Relaxed structures from a DFT study of C on N's site at the threading screw (c-type) dislocation in AlN (P63mc)

They can include metastable forms and reference structures, such as a clean host or a free molecule. Learned potentials proposed many of the starting structures, and made any amorphous part.

The defect in the dipole's cell (Al336CN335, charge -1), relaxed in r2SCAN:
672
Lattice="17.0646 -18.8737 2.4891 20.2065 18.8737 -2.4891 0 0 9.9566" pbc="T T T"
N 26.643 11.683 -1.415
N 17.379 11.671 -1.329
N 15.845 14.322 -1.317
N 20.46 11.692 -1.204
N 23.553 11.694 -1.233
N 18.91 14.403 -1.101
Al 14.229 9.887 -1.02
N 22.006 14.403 -1.049
Al 26.672 9.882 -0.87
Al 15.801 7.222 -0.821
Al 17.352 9.882 -0.763
Al 15.796 12.536 -0.823
N 20.449 17.107 -0.798
Al 25.118 7.191 -0.741
Al 20.454 9.888 -0.651
Al 23.562 9.889 -0.687
Al 25.12 12.579 -0.673
Al 17.349 4.506 -0.552
Al 18.902 7.19 -0.643
Al 22.01 7.191 -0.617
Al 18.899 12.584 -0.623
Al 22.008 12.585 -0.573
Al 20.456 4.498 -0.461
Al 23.575 4.494 -0.514
Al 17.337 15.271 -0.518
Al 20.452 15.278 -0.391
Al 18.906 1.811 -0.226
Al 22.021 1.808 -0.216
N 4.915 4.501 -0.111
N 31.18 1.855 -0.008
Al 23.529 -0.881 0.121
Al 1.798 0.887 0.085
Al 4.896 0.884 0.088
Al 35.953 0.883 0.132
N 7.982 4.612 0.095
Al 14.118 -0.92 0.204
N 9.335 2.073 0.173
N 32.826 4.514 0.211
Al 26.57 -0.928 0.309
Al 7.94 0.927 0.251
Al 32.756 0.923 0.259
N 9.6 7.206 0.401
Al 15.769 -3.574 0.497
Al 25.077 -3.597 0.533
Al 6.453 3.596 0.479
N 11.158 9.892 0.545
N 11.066 -4.5 0.602
N 11.16 4.504 0.589
N 29.787 -4.503 0.674
Al 29.693 -1.501 0.739
Al 11.064 1.499 0.673
N 29.708 4.502 0.685
Al 12.669 -3.528 0.826
Al 7.976 6.35 0.805
N 12.711 7.205 0.761
Al 26.597 -6.347 0.896
Al 31.31 3.528 0.9
Al 9.447 3.771 0.882
N 28.187 7.193 0.884
N 14.259 9.899 0.881
Al 28.072 -3.771 0.956
N 12.873 1.964 1.041
N 26.633 9.878 1.029
N 7.978 -4.486 1.057
N 31.504 -1.962 1.105
N 26.621 4.487 1.13
N 14.282 4.556 1.1
N 15.818 7.212 1.08
N 17.362 9.9 1.136
N 15.805 12.6 1.072
Al 11.136 -6.285 1.18
N 9.561 -1.739 1.224
Al 11.116 6.305 1.167
N 25.083 7.189 1.155
N 20.451 9.896 1.249
N 23.542 9.896 1.213
N 25.091 12.595 1.229
Al 9.574 -8.989 1.321
Al 29.738 -6.3 1.272
N 4.901 -4.476 1.347
N 28.198 1.737 1.29
N 17.347 4.476 1.348
Al 29.782 6.282 1.284
N 18.903 7.184 1.257
N 21.996 7.186 1.285
Al 12.671 8.998 1.32
N 18.905 12.607 1.277
N 21.998 12.602 1.327
N 20.445 4.476 1.441
N 23.544 4.478 1.389
N 17.347 15.311 1.373
Al 9.568 -3.62 1.512
N 6.429 -1.776 1.528
Al 28.224 8.983 1.469
Al 14.219 11.689 1.476
N 20.447 15.302 1.508
Al 8.019 -6.3 1.553
Al 31.33 -3.679 1.634
N 34.402 -1.747 1.63
N 15.77 1.752 1.584
N 25.068 1.778 1.576
Al 28.209 3.618 1.586
Al 12.703 3.683 1.56
Al 14.235 6.345 1.578
Al 26.664 6.299 1.642
Al 15.786 9.007 1.624
N 3.349 -1.77 1.668
N 18.882 1.772 1.675
N 21.988 1.774 1.686
Al 25.107 8.984 1.721
Al 17.337 11.69 1.749
Al 26.654 11.652 1.668
Al 15.761 14.389 1.736
Al 17.335 6.298 1.816
Al 18.893 8.99 1.803
Al 22.001 8.99 1.838
Al 23.555 11.684 1.844
Al 6.47 -3.609 1.916
Al 15.773 3.608 1.918
Al 20.446 6.294 1.917
Al 23.555 6.295 1.866
Al 20.446 11.687 1.872
N 17.304 -0.925 1.996
N 20.428 -0.919 1.988
N 23.534 -0.926 2.027
N 1.793 0.923 1.987
N 4.899 0.928 1.994
N 35.941 0.93 2.027
Al 25.109 3.611 1.97
Al 18.881 14.385 1.975
Al 21.999 14.38 2.027
Al 3.358 -3.599 2.075
N 14.094 -0.971 2.123
N 7.947 0.938 2.115
Al 18.885 3.602 2.08
Al 21.997 3.602 2.096
Al 7.885 -0.888 2.223
N 26.576 -0.937 2.173
Al 32.769 -0.945 2.247
Al 10.677 -0.722 2.2
Al 14.136 0.949 2.191
N 32.733 0.974 2.178
N 18.865 -14.381 2.324
N 18.874 -3.605 2.262
N 21.992 -3.605 2.283
Al 4.893 -0.91 2.335
Al 29.309 0.717 2.269
Al 17.318 0.912 2.34
Al 26.521 0.889 2.28
Al 20.434 17.071 2.272
N 15.738 -14.38 2.419
N 20.442 -6.285 2.435
N 15.75 -3.611 2.392
N 25.101 -3.619 2.438
Al 1.797 -0.907 2.374
Al 35.952 -0.907 2.372
Al 20.432 0.911 2.375
Al 23.528 0.912 2.368
N 10.974 0.996 2.432
N 6.475 3.617 2.384
N 17.311 -11.701 2.503
N 20.427 -11.693 2.474
N 18.873 -8.989 2.473
N 21.993 -8.973 2.544
N 17.308 -6.289 2.486
N 23.549 -6.3 2.537
N 29.604 -1.001 2.501
N 23.526 -11.649 2.6
N 15.754 -8.994 2.621
N 14.196 -11.675 2.687
N 25.105 -8.996 2.735
N 14.205 -6.336 2.689
N 12.637 -3.679 2.732
Al 15.743 -1.766 2.732
Al 18.872 -1.781 2.67
Al 21.98 -1.781 2.69
Al 3.349 1.784 2.672
N 9.555 3.694 2.741
N 8.029 6.324 2.705
N 26.648 -6.324 2.795
N 28.177 -3.696 2.815
Al 25.062 -1.785 2.821
Al 6.434 1.785 2.773
Al 34.381 1.768 2.778
N 31.279 3.68 2.804
Al 17.314 -15.292 2.87
Al 20.418 -15.292 2.851
N 12.637 -8.99 2.884
Al 20.43 -4.478 2.917
Al 14.206 -15.293 3.039
Al 18.874 -12.595 3.028
N 11.072 -11.676 2.995
Al 18.882 -7.189 3.04
Al 17.329 -4.479 2.969
Al 23.529 -4.485 3.005
Al 9.494 1.849 3.045
Al 4.907 4.487 2.964
Al 15.774 -12.594 3.13
Al 21.967 -12.586 3.076
Al 17.336 -9.895 3.11
Al 20.422 -9.884 3.074
Al 21.973 -7.178 3.099
N 11.083 -6.301 3.081
Al 28.121 -1.851 3.111
N 11.161 6.279 3.068
Al 23.51 -9.87 3.222
N 9.531 -8.988 3.219
Al 15.794 -7.205 3.193
N 29.779 -6.279 3.173
Al 14.246 -4.539 3.177
Al 7.976 4.523 3.226
Al 32.888 4.537 3.249
N 29.733 6.302 3.185
N 12.712 8.975 3.22
Al 14.235 -9.887 3.322
Al 25.065 -7.199 3.282
Al 26.598 -4.521 3.299
Al 12.729 -1.959 3.32
Al 12.672 -12.58 3.376
N 9.424 -3.725 3.382
Al 31.366 1.958 3.385
N 28.19 8.992 3.369
N 14.264 11.678 3.374
Al 26.631 -9.877 3.475
Al 12.684 -7.201 3.477
N 7.956 -6.33 3.454
N 31.295 -3.525 3.531
N 12.672 3.527 3.458
N 28.069 3.726 3.455
N 14.252 6.276 3.472
N 26.608 6.333 3.544
Al 9.564 7.194 3.472
N 15.81 8.98 3.521
Al 11.125 -9.894 3.623
Al 28.182 -7.187 3.587
N 25.081 8.997 3.622
Al 11.122 9.89 3.625
N 17.367 11.682 3.645
N 26.635 11.672 3.569
N 15.832 14.387 3.619
Al 11.104 -4.513 3.668
Al 11.073 4.499 3.686
N 17.35 6.272 3.715
N 18.907 8.978 3.701
N 21.997 8.986 3.739
N 23.548 11.7 3.745
Al 9.57 -7.207 3.838
Al 29.698 -4.495 3.77
N 6.427 -3.578 3.826
N 10.964 -1.373 3.8
N 15.789 3.568 3.809
Al 29.746 4.512 3.751
N 20.446 6.276 3.816
N 23.536 6.281 3.769
N 20.456 11.692 3.774
N 29.603 1.37 3.866
N 25.073 3.58 3.88
Al 12.662 7.192 3.851
N 18.909 14.398 3.877
N 22.008 14.404 3.929
N 3.337 -3.574 3.975
N 18.888 3.578 3.978
N 21.985 3.577 3.995
Al 28.218 7.205 3.953
Al 14.225 9.886 3.96
N 7.904 -0.872 4.07
N 14.128 0.872 4.105
N 26.544 0.871 4.128
Al 26.664 9.878 4.112
Al 15.788 12.575 4.132
Al 7.968 -4.595 4.173
Al 9.289 -2.056 4.205
N 4.878 -0.88 4.235
N 32.755 -0.868 4.161
N 17.312 0.883 4.233
Al 14.198 4.49 4.153
Al 26.611 4.594 4.246
Al 15.776 7.193 4.156
Al 25.092 7.22 4.239
Al 17.339 9.883 4.21
N 20.466 17.104 4.174
Al 31.09 -1.765 4.327
N 1.787 -0.881 4.273
N 35.94 -0.877 4.265
N 20.43 0.886 4.274
N 23.52 0.881 4.268
Al 12.463 1.769 4.265
Al 27.927 2.055 4.271
Al 18.887 7.189 4.332
Al 20.447 9.888 4.327
Al 23.553 9.898 4.292
Al 25.119 12.583 4.305
Al 4.9 -4.502 4.425
Al 17.316 4.496 4.423
Al 21.996 7.195 4.363
Al 18.896 12.58 4.355
Al 22.006 12.587 4.406
Al 20.436 4.499 4.517
Al 23.541 4.504 4.467
Al 17.344 15.265 4.459
N 15.808 -1.817 4.628
N 18.899 -1.802 4.568
N 22.016 -1.803 4.591
Al 34.342 -1.799 4.65
N 3.378 1.805 4.572
Al 15.711 1.806 4.603
Al 20.456 15.276 4.584
Al 6.431 -1.809 4.664
N 25.153 -1.808 4.723
N 6.521 1.801 4.675
Al 18.866 1.809 4.745
Al 25.068 1.81 4.712
N 34.439 1.82 4.673
N 17.308 -15.263 4.77
N 20.425 -15.265 4.752
N 20.449 -4.488 4.815
Al 3.342 -1.807 4.751
Al 21.98 1.81 4.769
N 14.186 -15.26 4.933
N 18.876 -12.58 4.928
N 18.887 -7.18 4.927
N 17.335 -4.498 4.866
N 23.572 -4.499 4.909
N 9.705 1.852 4.903
N 4.947 4.484 4.866
N 15.753 -12.581 5.027
N 21.992 -12.577 4.975
N 17.315 -9.906 4.995
N 20.45 -9.892 4.961
N 21.999 -7.187 4.999
N 28.336 -1.858 4.97
N 23.55 -9.878 5.118
N 15.79 -7.227 5.091
N 14.268 -4.612 5.073
Al 17.352 -0.88 5.068
Al 20.45 -0.882 5.065
Al 23.566 -0.88 5.111
Al 1.817 0.887 5.064
Al 4.934 0.882 5.077
Al 35.99 0.886 5.098
N 8.064 4.509 5.117
N 32.902 4.614 5.146
Al 17.306 -17.088 5.175
N 14.206 -9.878 5.218
N 25.113 -7.202 5.179
N 26.69 -4.517 5.19
N 12.914 -2.072 5.153
Al 14.309 -0.926 5.23
Al 26.76 -0.924 5.238
Al 8.131 0.92 5.179
N 31.55 2.075 5.219
N 12.645 -12.539 5.267
Al 18.894 -3.578 5.341
Al 32.945 0.927 5.287
Al 18.871 -14.389 5.406
N 26.673 -9.888 5.373
N 12.65 -7.203 5.379
Al 21.997 -3.579 5.361
N 9.618 7.192 5.37
Al 15.767 -14.394 5.498
N 11.088 -9.886 5.523
N 28.238 -7.201 5.485
Al 20.427 -6.283 5.517
Al 15.798 -3.596 5.458
Al 25.102 -3.582 5.529
Al 6.481 3.575 5.473
N 11.163 9.882 5.525
Al 17.33 -11.686 5.585
Al 20.427 -11.676 5.556
Al 18.884 -8.988 5.604
Al 21.965 -8.984 5.632
Al 17.355 -6.294 5.565
Al 23.533 -6.283 5.623
N 11.09 -4.5 5.567
N 11.182 4.5 5.58
Al 23.512 -11.67 5.689
Al 15.811 -9.01 5.71
N 9.538 -7.198 5.739
N 29.809 -4.503 5.664
Al 11.185 -1.5 5.652
Al 29.823 1.5 5.718
N 29.728 4.506 5.652
N 12.709 7.19 5.748
Al 14.236 -11.673 5.761
Al 25.078 -8.989 5.814
Al 14.278 -6.352 5.786
Al 9.582 3.526 5.803
Al 8.022 6.291 5.777
Al 26.638 -6.295 5.868
Al 12.805 -3.772 5.862
Al 28.206 -3.529 5.879
Al 31.442 3.771 5.935
N 28.185 7.21 5.855
N 14.263 9.881 5.858
Al 12.684 -8.995 5.962
N 9.375 -1.962 6.018
N 14.27 4.488 6.036
N 26.642 9.902 6.011
N 15.845 12.541 6.032
Al 11.126 -11.678 6.08
Al 11.135 -6.303 6.145
N 7.966 -4.551 6.077
N 28.013 1.963 6.083
N 15.813 7.189 6.052
N 25.079 7.213 6.139
N 17.37 9.875 6.109
N 12.687 1.741 6.203
N 26.61 4.557 6.15
Al 11.115 6.284 6.158
N 18.906 7.178 6.233
N 20.456 9.892 6.228
N 23.544 9.906 6.192
N 25.104 12.608 6.204
Al 9.577 -8.991 6.296
Al 29.735 -6.283 6.263
N 4.9 -4.47 6.325
N 31.319 -1.737 6.268
N 17.348 4.479 6.326
Al 29.778 6.304 6.251
N 21.998 7.186 6.264
Al 12.675 8.986 6.298
N 18.917 12.595 6.257
N 22.007 12.604 6.306
N 20.45 4.475 6.419
N 23.546 4.476 6.367
Al 28.229 8.998 6.448
Al 14.236 11.669 6.442
N 17.38 15.296 6.369
Al 9.547 -3.681 6.538
N 15.82 1.782 6.506
Al 12.682 3.62 6.491
Al 14.231 6.3 6.531
N 20.469 15.302 6.484
Al 8.014 -6.34 6.555
Al 31.308 -3.618 6.564
N 34.45 -1.776 6.554
N 6.478 -1.747 6.561
N 18.901 1.776 6.647
N 25.118 1.752 6.609
Al 28.188 3.681 6.612
Al 26.659 6.344 6.645
Al 15.788 8.988 6.596
Al 26.678 11.688 6.646
N 3.365 -1.767 6.652
N 22.007 1.772 6.67
Al 25.11 9.006 6.704
Al 17.361 11.654 6.727
Al 15.843 14.281 6.734
Al 17.337 6.296 6.794
Al 23.559 6.297 6.845
Al 18.901 8.979 6.78
Al 22.007 8.99 6.816
Al 23.567 11.693 6.822
Al 6.476 -3.604 6.896
Al 15.78 3.613 6.895
Al 20.45 6.291 6.895
Al 20.458 11.683 6.852
N 17.348 -0.92 6.973
N 20.457 -0.915 6.966
N 23.581 -0.924 7.006
N 1.819 0.923 6.965
N 4.944 0.929 6.972
N 35.985 0.93 7.004
Al 25.118 3.607 6.95
Al 18.913 14.373 6.955
Al 22.019 14.381 7.006
N 17.325 -17.065 7.074
Al 3.363 -3.597 7.057
N 14.299 -0.931 7.094
N 8.155 0.974 7.099
Al 18.892 3.604 7.055
Al 22.005 3.601 7.078
N 18.89 -3.594 7.241
N 26.785 -0.975 7.157
Al 8.113 -0.947 7.168
Al 30.209 -0.717 7.248
Al 11.578 0.718 7.181
Al 14.365 0.893 7.202
Al 26.749 0.946 7.225
N 32.94 0.937 7.151
N 18.88 -14.381 7.306
N 22.011 -3.598 7.259
Al 4.931 -0.908 7.317
Al 32.997 -0.889 7.258
Al 35.99 -0.909 7.345
Al 17.356 0.917 7.315
Al 20.474 17.069 7.257
N 15.757 -14.378 7.396
N 20.452 -6.261 7.413
N 15.769 -3.604 7.363
N 25.124 -3.616 7.424
N 11.272 -0.998 7.413
Al 1.815 -0.907 7.352
Al 20.453 0.914 7.353
Al 23.568 0.912 7.351
N 6.498 3.612 7.369
N 17.298 -11.713 7.482
N 20.463 -11.713 7.455
C 18.877 -8.99 7.514
N 22.03 -8.995 7.528
N 17.316 -6.263 7.463
N 23.557 -6.299 7.521
N 29.912 1 7.48
N 23.561 -11.686 7.586
N 15.735 -8.996 7.607
Al 3.376 1.784 7.646
N 14.21 -11.648 7.661
N 25.121 -9.004 7.71
N 14.222 -6.321 7.684
N 12.695 -3.693 7.721
Al 18.899 -1.774 7.65
Al 22.009 -1.776 7.664
Al 6.506 1.766 7.709
N 9.613 3.678 7.709
N 8.044 6.333 7.669
Al 17.33 -15.289 7.848
Al 20.435 -15.292 7.828
N 26.664 -6.339 7.758
N 28.236 -3.682 7.783
Al 15.812 -1.777 7.752
Al 25.135 -1.768 7.757
Al 34.453 1.785 7.799
N 31.337 3.696 7.794
N 12.631 -8.98 7.862
Al 17.34 -4.471 7.941
Al 20.445 -4.468 7.892
Al 4.919 4.476 7.946
Al 14.228 -15.28 8
Al 18.883 -12.579 7.996
N 11.082 -11.662 7.984
Al 18.887 -7.181 8.048
N 11.088 -6.275 8.046
Al 23.541 -4.481 7.986
Al 12.756 -1.849 8.025
Al 15.775 -12.593 8.103
Al 21.989 -12.604 8.056
Al 17.332 -9.896 8.121
Al 20.435 -9.891 8.084
Al 21.969 -7.19 8.066
Al 31.395 1.851 8.089
N 11.166 6.3 8.059
Al 23.536 -9.892 8.196
N 9.533 -8.967 8.197
Al 15.815 -7.205 8.168
Al 25.074 -7.206 8.25
N 29.784 -6.303 8.164
Al 14.276 -4.522 8.204
Al 26.627 -4.538 8.227
Al 8.005 4.535 8.155
N 29.736 6.281 8.151
N 12.715 8.985 8.197
Al 14.23 -9.871 8.302
Al 9.522 1.957 8.296
Al 32.916 4.523 8.277
N 28.193 8.981 8.348
N 14.269 11.673 8.344
Al 12.707 -12.527 8.364
Al 12.688 -7.19 8.449
N 31.448 -3.727 8.434
N 9.576 -3.523 8.436
Al 28.15 -1.958 8.363
N 12.825 3.727 8.361
N 14.293 6.331 8.432
Al 26.638 -9.891 8.451
N 7.997 -6.27 8.45
N 28.221 3.526 8.509
N 26.648 6.278 8.539
Al 9.566 7.197 8.456
N 15.822 8.996 8.497
Al 11.123 -9.877 8.605
Al 28.186 -7.198 8.57
Al 11.146 4.512 8.646
N 25.095 8.983 8.602
Al 11.122 9.884 8.604
Al 11.176 -4.496 8.665
Al 29.771 -4.512 8.73
Al 29.818 4.497 8.748
N 17.365 6.281 8.697
N 23.551 6.273 8.744
N 18.916 8.976 8.682
N 22.005 8.983 8.717
Al 9.587 -7.186 8.829
N 6.46 -3.562 8.787
N 29.914 -1.373 8.845
N 11.286 1.374 8.779
N 15.822 3.582 8.805
N 25.107 3.566 8.841
N 20.459 6.275 8.795
Al 12.679 7.206 8.817
Al 28.234 7.19 8.943
N 3.36 -3.572 8.956
N 14.346 0.876 9.049
N 18.912 3.578 8.954
N 22.008 3.576 8.976
Al 8.05 -4.486 9.131
N 8.121 -0.867 9.083
N 32.973 -0.872 9.105
N 26.762 0.868 9.14
Al 31.591 -2.055 9.25
Al 9.787 -1.767 9.242
N 4.936 -0.878 9.21
N 35.998 -0.878 9.245
N 17.37 0.885 9.214
N 23.579 0.881 9.244
Al 12.961 2.058 9.185
Al 26.693 4.488 9.203
Al 14.281 4.596 9.152
N 1.819 -0.881 9.251
N 20.462 0.887 9.252
Al 28.426 1.766 9.306
Al 4.932 -4.49 9.401
N 3.35 1.807 9.545
Al 6.538 -1.801 9.58
N 18.87 -1.797 9.552
N 21.988 -1.801 9.564
N 6.441 1.82 9.604
Al 15.818 1.812 9.644
Al 25.177 1.803 9.629
N 17.321 -15.263 9.749
N 20.439 -15.265 9.728
Al 3.383 -1.804 9.722
N 15.728 -1.797 9.655
N 25.076 -1.822 9.652
Al 34.45 -1.807 9.69
N 34.363 1.806 9.701
N 17.304 -4.479 9.846
N 20.435 -4.479 9.795
N 14.206 -15.257 9.906
N 18.877 -12.577 9.901
N 23.546 -4.504 9.887
N 12.544 -1.851 9.884
N 15.753 -12.578 10.005
N 22 -12.587 9.957
N 17.289 -9.901 10.041
N 20.465 -9.901 10.006
N 21.988 -7.187 9.97
N 18.874 -7.148 9.972
Al 20.431 -0.881 10.043
N 23.552 -9.886 10.094
N 15.761 -7.192 10.069
N 26.61 -4.616 10.124
N 14.187 -4.509 10.096
Al 17.314 -0.877 10.057
Al 17.332 -17.088 10.155
N 14.192 -9.874 10.201
N 25.089 -7.23 10.15
N 27.966 -2.075 10.197
N 12.657 -12.549 10.263
N 12.633 -7.193 10.348
Al 18.877 -3.575 10.319
Al 21.982 -3.575 10.339
Al 18.88 -14.387 10.378
N 26.672 -9.89 10.353
Al 15.777 -14.389 10.472
Al 20.432 -11.692 10.533
N 11.083 -9.886 10.502
Al 18.879 -8.981 10.497
N 28.224 -7.207 10.473
Al 17.328 -6.269 10.546
Al 20.43 -6.268 10.494
Al 17.327 -11.693 10.562
Al 21.98 -8.979 10.604
Al 23.522 -6.289 10.59
Al 14.24 -11.669 10.747
Al 23.518 -11.675 10.658
Al 15.78 -8.985 10.684
N 9.54 -7.191 10.726
Al 25.071 -9.003 10.791
Al 14.234 -6.295 10.753
Al 12.675 -8.985 10.941
Al 11.126 -11.681 11.054
N 17.297 -17.067 12.057
